Simulation summary

When Ruddlesden–Popper Sr3Co2O5Cl2 (uniaxial ε_[110] = +1.5%, ε⊥ = 0) is calculated with PBE+D3(BJ) (remark: doubtful), the maximum spin magnetic moment on a single atom is 1.481 μB.

When sodium ferrite (NaFeO2) [C2/m] (-2% equibiaxial strain in (001)) is calculated with AM05, the maximum spin magnetic moment on a single atom is 3.467 μB, the elastic strain energy is 7.435 meV/atom and the average in-plane stress (σxx + σyy)/2 (tensile > 0) is -5.407 GPa. In the lab, unstrained NaFeO2 (β, Pna21) shows an ordered moment of 4.2 μB (for Fe, 290 K).

When Ca4V3RuO12 [I4/mmm] is calculated with PBE+U, the maximum spin magnetic moment on a single atom is 1.170 μB.

When a 2D sheet of CrAsS4 is calculated with HSEsol (remark: not the ground state), the maximum spin magnetic moment on a single atom is 3.061 μB.

We ran r2SCAN on SrZnMnF7 [C2] and found that its maximum spin magnetic moment on a single atom is 3.750 μB.

We ran PBE on Ti3Ni2Ga6 [Pmmn] and found that its maximum spin magnetic moment on a single atom is 0.000 μB.

When Hf2ZrVO8 [Cmmm] (under biaxial strain of -3.6% in the (001) plane, other dimensions fixed) is calculated with HSE06, the maximum spin magnetic moment on a single atom is 0.973 μB.

When K3SbFe2O6 [C2/m] is calculated with PBE+U, the maximum spin magnetic moment on a single atom is 3.750 μB.

When BaFe2Ge2O8 [P-3c1] is calculated with PBE+U, the maximum spin magnetic moment on a single atom is 4.240 μB.

When Cd4Mn2Se3Te3 [Pm] (-3.6% biaxial strain in the (001) plane) is calculated with r2SCAN, the maximum spin magnetic moment on a single atom is 4.326 μB.

When Pb2TiNbO6 [P4/mmm] is calculated with r2SCAN (remark: doubtful), the maximum spin magnetic moment on a single atom is 0.401 μB.

When NaNiSnO4 [Pmc2_1] is calculated with r2SCAN, the maximum spin magnetic moment on a single atom is 0.960 μB.